Computed values

U₃O₈ (triuranium octoxide) in Cmcm, no. 63; r2SCAN+U; U 6d electron count per atom (filled states) 1.5; centroid of the occupied U 6d PDOS (E_VBM = 0) -4.03 eV; U 5f electron count per atom (filled states) 2.5; centroid of the occupied U 5f PDOS (E_VBM = 0) -2.05 eV; O 2p electron count per atom (filled states) 4.5; centroid of the occupied O 2p PDOS (E_VBM = 0) -3.02 eV